First-principles data

When the reaction Sc-O + HF → Sc-F + H-O of one molecule with one Sc-O bond in amorphous Sc2O3 network (reaction product at a typical 2.04 Å bond, attacked Sc 5-fold coordinated by O, leaving O bound to 4 Sc at 88°, 89° and 134° to the bond) is calculated with r²SCAN+rVV10 (remark: a learned potential made the glass; other bonds change too; the molecule falls apart with no barrier; the attacked bond doesn't fully break), the Bader charge on the attacked Sc atom is 2.04 e, the partial charge (Bader) on the leaving O is -1.39 e, the Bader charge of the molecule-derived F is -0.82 e and the partial charge (Bader) on the transferred H is 0.65 e.